Simulation summary

r²SCAN+SOC predicts that ZrZn2Ge2(001) surface (Cmcm, no. 63) (5.7 Å slab) has an electron work function of 4.52 eV.

DFT-HSE06 predicts that lithium monoarsenide(001) surface (P21/c, no. 14) (9.4 Å slab) has a calculated minimum direct band gap of 1.976 eV.

DFT-PBEsol predicts that CoFe3Mn(010) surface (Cm, no. 8) (5.9 Å slab) has a mean nearest-neighbour distance of 2.374 Å, an extent of the slab's atomic coordinates along the surface normal of 3.919 Å and a minimum distance between any two atoms of 2.351 Å.

DFT-PBEsol gives Ga3NiSr (I4mm, no. 107) a DOS within ~0.4 eV of EF of 0.502 states/eV per atom.

optB88-vdW predicts that Sc5Si2Sb (Fmmm) has a DOS within ~0.4 eV of EF of 1.213 states/eV per atom.

optB88-vdW gives a Zn_Si center (site 1 of 2) in orthorhombic iron disilicide (1 out of 16) (remark: doubtful: the moment doesn't fit the electron count, so bands are partly filled on this k-mesh) a M_tot per cell of 1.046 μ_B and a max. atomic spin moment ms of 0.611 μ_B.

DFT-r2SCAN gives a 2D sheet of SnZrTeS3 a cell parameter a of 3.680 Å, a unit-cell parameter b of 6.702 Å and a distance between the outermost atomic planes of 3.399 Å.

optB86b-vdW gives a V_O[0] center (4-fold site) in BiCa2SbO6 (R3, no. 146) (simulation box of 40 atoms) a calculated max. energy gap near EF of 0.776 eV and a calculated electronic gap between occupied and empty levels of 0.776 eV.

DFT-PBEsol predicts that a neutral Tl-on-Ag antisite in Na2AgTlF6 (R3) (40-atom cell, from the pure elements) has an energy of formation of -1.58 eV.

EAM (force field) predicts that Pd2Pt13Al (P4/mmm, no. 123) (far configuration) has a pairwise interaction energy ΔE_int (positive = repulsive) of 0.016 eV.

DFT-r2SCAN gives Mn3CrPt12 (Im-3m) a calculated band gap of 0.00 eV.

DFT-PBEsol predicts that Au2RbCsO2 (Immm, no. 71) has a static k value of 7.7.